First-principles data

crystal	symmetry	theory	constant-volume specific heat capacity at 298 K [J g⁻¹ K⁻¹]
BaSnTeO6	P312	DFT (r2SCAN)	0.351
Cu2Ge(PO4)2(OH)2·4H2O	P21/c	DFT (r2SCAN)	0.808
LiHSO4	P21/c	r2SCAN+rVV10	0.954
InGa3N4	Cm	DFT (r2SCAN)	0.381
NaB3H8	Pmn21	r2SCAN+rVV10	1.82
calcite CaCO3	R-3c	DFT (r2SCAN)	0.792
As2O3	P21	r2SCAN+rVV10	0.477
SnSO4	P-1	r2SCAN+rVV10	0.473
Sr6Y2Al4O15	C2	DFT (r2SCAN)	0.498
phase III KNO3	-	DFT (r2SCAN)	0.830
CaSnO3	Pnma	DFT (r2SCAN)	0.474
Lu2GeO5	C2/c	DFT (r2SCAN)	0.304